First-principles data

Se8Te3O in C2 by M06-2X -> median energy of the optical transitions 5.505 eV
Li2ZnGeS4 in C2 by DFT-PBEsol -> median energy of the optical transitions 6.199 eV